DFT results

spinel trihafnium tetranitride; r2SCAN+D3(BJ); static dielectric constant: 49.1 [experiment: Hf3N4 (amorphous): static permittivity = 30 (film, grown by atomic layer deposition)]